At the HSE06 ΔSCF on r2SCAN+rVV10 geometries level, a C atom (in C2H3O2; bonded to 2 O and C) of reacted acetic acid (split into C2H3O2 (on Al) and H (on O)) on clean a-Al2O3 slab (coverage 0.90 per nm²) (remark: not checked against measurements; one small patch, and a learned potential made the glass; other products may be lower; less sure, as electrons probably drifted into a level that the hole pulls down) shows a core-level C 1s binding-energy shift (relative to C bonded to 2 O and C in gaseous AcOH) of -0.65 eV.

According to PBEsol ΔSCF on r2SCAN+rVV10 geometries, a C atom (in C3H8O3V; bonded to H, O and 2 C) of the adsorbed product of the step O-VO(OiPr)2* + H2O → O-VO(OH)(OiPr)* + iPrOH (earlier: VO(OiPr)3 binds at O-H and loses OiPr as iPrOH) on SiO2(101) (α-cristobalite, single SiOH: 4.9 nm⁻²) (coverage 0.61 per nm²) (remark: not checked against measurements; the product may have lower forms) has a core-level C 1s binding-energy shift (relative to C bonded to H, O and 2 C in gaseous VO(OiPr)3) of 0.18 eV.

According to HSE06 ΔSCF on r2SCAN+rVV10 geometries, a C atom (bonded to H and 3 F) of intact adsorbed CHF3 on HfO2(-111) (monoclinic, fluorinated, F coverage 18.3 nm⁻²) (coverage 0.76 per nm²) (remark: not checked against measurements; the surface is metastable, as it has a lower form) has a core-level C 1s binding-energy shift (relative to C bonded to H and 3 F in gaseous CHF3) of -0.24 eV.

At the HSE06 ΔSCF on r2SCAN+rVV10 geometries level, a C atom (in C6H18N3Ti; bonded to 3 H and N; one of 6 alike) of the adsorbed product of the step O-H* + Ti(NMe2)4 → O-Ti(NMe2)3* + HNMe2 on 4H-SiC(0001), with one OH on each top Si atom (coverage 1.02 per nm²) (remark: not checked against measurements; an idealized termination; the product may have lower forms) shows a core-level C 1s binding-energy shift (relative to C bonded to 3 H and N in gaseous Ti(NMe2)4, a mean over 8 such atoms) of -0.36 eV.

According to r2SCAN ΔSCF on r2SCAN+rVV10 geometries, a C atom (bonded to 2 H, N and C; one of 4 alike) of intact adsorbed Zr(NEtMe)4 on hydroxylated monoclinic ZrO2(-111), with 4.5 bridging OH per nm² (coverage 0.75 per nm²) (remark: not checked against measurements; a bond of the surface opens) has a core-level C 1s binding-energy shift (relative to C bonded to 2 H, N and C in gaseous Zr(NEtMe)4) of -0.91 eV, an initial-state part of the C 1s shift (relative to C bonded to 2 H, N and C in gaseous Zr(NEtMe)4) of 0.34 eV and a final-state (screening) part of the C 1s shift (relative to C bonded to 2 H, N and C in gaseous Zr(NEtMe)4) of -1.25 eV.

At the r2SCAN ΔSCF on r2SCAN+rVV10 geometries level, a C atom (in C7H9; bonded to 2 H and 2 C) of the adsorbed product of the step Ru(EtCp)2 → Ru(EtCp)* + EtCp* on bare Ru(0001) slab (coverage 0.99 per nm²) (remark: not checked against measurements; the product may have lower forms) shows a core-level C 1s binding-energy shift (relative to C bonded to 2 H and 2 C in gaseous Ru(EtCp)2, after adding the adsorbate-free surface's work function) of -0.25 eV, an initial-state part of the C 1s shift (relative to C bonded to 2 H and 2 C in gaseous Ru(EtCp)2, after adding the adsorbate-free surface's work function) of 2.30 eV and a final-state (screening) part of the C 1s shift (relative to C bonded to 2 H and 2 C in gaseous Ru(EtCp)2, after adding the adsorbate-free surface's work function) of -2.55 eV.

According to PBEsol ΔSCF on r2SCAN+rVV10 geometries, a C atom (in CH3Ga; bonded to 3 H and Ga) of reacted GaMe3 (split into CH3Ga (on N) and 2 × CH3 (on Si)) on pristine β-Si3N4(10-10) (coverage 0.76 per nm²) (remark: not checked against measurements; other products may be lower) has a core-level C 1s binding-energy shift (relative to C bonded to 3 H and Ga in gaseous GaMe3) of 0.96 eV.

At the HSE06 ΔSCF on r2SCAN+rVV10 geometries level, a C atom (in CH3; bonded to 3 H, and to Si of the surface) of reacted AlMe2Cl (split into CH3AlCl (on Si) and CH3 (on Si)) on clean Si(111)(2×2), adatom–rest-atom model (coverage 0.65 per nm²) (remark: not checked against measurements; the real surface's full reconstruction is left out; other products may be lower) shows a core-level C 1s binding-energy shift (relative to C bonded to 3 H and Al in gaseous AlMe2Cl) of -1.00 eV.